Computed values

compound & space group & case & theory & remark & result \\
\hline
monoclinic zirconia & P2₁/c & defect pair of Mg at the Zr position and Si at the Zr position, charge -1, spin 1/2, about C1 symmetry, nucleus: Zr with 7 O at 2.09 to 2.19 Å, 2.09 Å from the atom with the most spin & DD-PBE0 on HSE06 geometries & this charge is never the stable one & ⁹¹Zr nuclear quadrupole coupling constant (NQCC) -33.8 MHz; Voronoi spin population of the atom -0.018 electrons \\
hydrogen interstitial close to the amorphous ZrO₂/amorphous Al₂O₃ interface & - & distance to interface 2 = 4.2 Å, in a-ZrO₂, CN(O) = 1 at q = +1, CN(Zr) = 2 at q = -2, E_F - E_VBM(a-ZrO₂) = 0, μ referenced to H₂ molecules & HISS & one site in one model; the H stays a proton, with its electrons on the stack's own atoms; not checked against measurements & defect formation energy in charge state 0 1.64 eV \\
product complex of the gas-phase protolysis Rh(EtCp)(CO)2 + PH3 → Rh(PH2)(CO)2 + EtCpH & - & singlet; EtCpH: 1-ethylcyclopentadiene & ωB97X-D3(BJ) & - & ΔS with respect to the free reactants at 298 K and 1 bar -166.9 J/(mol K); net Hirshfeld charge on the first reactant moiety 0.18 e \\
reaction Ir(EtCp)(chd)* + H* → Ir(chd)* + EtCpH* on Ir(211) precovered with 5.5 H per nm² & - & 1.82 nm² cell, EtCpH: 1-ethylcyclopentadiene, chd: 1,3-cyclohexadiene & harmonic transition-state theory on optB88-vdW//rev-vdW-DF2 & the same calculation in rev-vdW-DF2 missed its lab check on clean surfaces' barriers; an adsorbate's ring lies on the surface, and has nearly left its metal; may be too fast, as any rise to the separated fragments isn't counted & log10 of the forward reaction rate per site in s⁻¹ at unit coverages and 200 °C -2.5; log10 of the forward reaction rate per site in s⁻¹ at unit coverages and 300 °C 0.4; log10 of the forward reaction rate per site in s⁻¹ at unit coverages and 400 °C 2.5 \\
In-Ga-O in the amorphous phase (In:Ga at. ratio 1:2) & - & Ga atom (bonded to 4 O at 1.82 to 1.99 Å), quenched structure 4, no defects & LAK on r2SCAN geometries & such values missed their lab check; a learned potential made the glass & ⁷¹Ga quadrupolar coupling constant C_Q -28.5 MHz \\
pyridine adsorbed on Si(100)-(2×1), with one Br on each dimer atom & - & molecular adsorption, coverage 0.85 nm⁻² & r2SCAN+rVV10 & - & shortest adsorbate-surface N(ads)···Br(surf) contact (non-bonded) 3.29 angstrom \\
tantalum nitride & P-62m & Ge at the N position & PBEsol on r2SCAN geometries & not checked against measurements; may not be converged with the cell's size & defect formation energy of dissolved Ge, chemical potentials set by bulk Ge and N₂ 7.16 eV \\
a Ga vacancy near the interface of pseudomorphic In0.5Ga0.5As on InP(001) & - & 5.2 Å into the In0.5Ga0.5As from interface 1, at a site bonded to 4 As & TASK & one site in one model; the defect moves or rebonds away from this site; not converged with the cell's size; a broken-symmetry spin state; the same calculation in HSE06 missed its lab check & effective electron correlation energy, U_eff, of the defect in charge state 0 -0.66 eV \\